DFT results

PBEsol on rescaled r2SCAN geometries predicts that H trapped at a vacancy in Zr (P63/mmc) (H next to 3 Zr) has a binding energy E_b between the vacancy and the H interstitial (zero-point vibrations omitted, positive if binding is favourable) of 0.21 eV and an E_b(H–vacancy) for interstitial H (positive = bound, incl. r²SCAN ZPE) of 0.18 eV.

r²SCAN gives a freestanding 1.19-nm-thick (101)-oriented thin film of WSi₂ (I4/mmm, No. 139) (12 atomic layers, both faces Si-terminated and cut 0.99 Å above the next W layer) (remark: this method missed its lab check on elements' work functions) a work function of 5.11 eV.

dielectric-dependent range-separated hybrid r2SCAN gives a vacancy of S beside a vacancy of S across the layer in free-standing monolayer SnS (puckered) (remark: such values missed their lab check) a (+/0) charge transition level above the VBM of 1.24 eV, a donor ionization energy (+/0) of 1.84 eV, a position of the +1/0 defect transition level relative to E_vac of -4.43 eV, an acceptor ionization energy (0/−) of 1.93 eV, a (0/−) charge transition level below the CBM of 1.16 eV and a position of the 0/-1 defect transition level relative to E_vac of -3.75 eV.

HSE06 predicts that interstitial Mn in ZrO2 (Pca21) (remark: this charge state isn't settled) has a nearest-neighbour Mn–O distance, charge state -1 of 1.95 angstrom and a nearest-neighbour Mn–O distance, charge state -2 of 1.93 angstrom.

rev-vdW-DF2 gives a parallel heterobilayer of ZrSe₂ on GaSe with AbbA CaB stacking (sites lettered from the bottom, anions in capitals, strained to a common lattice) (remark: not checked against measurements) a vacuum-aligned VBM (upper-side vacuum) of -5.767 eV and a conduction band minimum relative to the top vacuum level of -5.348 eV.

rev-vdW-DF2 gives *CH₃CC → *CH₂CC + *H on Al₃Ta(110) (Al-terminated) (remark: not checked against measurements) a reaction energy with each species adsorbed separately of 0.55 eV.

ωB97M-V//r2SCAN+rVV10 with a CCSD(T) cluster correction predicts that the etch step (*O)2SiF2 + HF(g) + H2O(g) → (*O)SiF3 + *OH + H2O(g) (HF breaking the Si-O back bond, with H2O as the proton's relay; once the site has reacted with 1 HF) on amorphous SiO₂ with an OH coverage of 4.1 nm⁻² (at a site where one Si atom starts bonded to F at 1.57, F at 1.58, O at 1.59, O at 1.61 Å, 1.45 nm² cell) (remark: r2SCAN+rVV10 missed its lab check on barriers; one patch of a glass that a learned potential made; one site of one small amorphous model; the surface is metastable, as it has a lower form) has an activation energy E_a, referenced to the adsorbed state of 0.68 eV, a transition-state energy relative to the separated reactants of -0.60 eV, an E_a,rev (from the adsorbed products) of 0.46 eV and an overall energy barrier, desorption included (largest energy rise from any state to any later state) of 0.73 eV.

PBE0-D3(BJ)//ωB97X-D3(BJ) gives the capture of a free electron by vapor-phase Pt(CO)₂(PH₃) with dissociation to Pt(CO)(PH₃)⁻ + CO (remark: not checked against measurements) a minimum energy thermochemically required for the reaction at 0 K of 0.93 eV.